formula	system	theory	result
hexagonal MgMoN$_{2}$ (0001)/tetragonal CuGaSe$_{2}$ (103) stack	-	r2SCAN+rVV10	ideal work of separation (W$_{sep}$) 1.80 J/m^2; closest atomic contact across the interface 1.91 Å; interface dipole potential -2.22 eV
forsterite (magnesium orthosilicate)	(100) surface	r²SCAN	IP 5.84 eV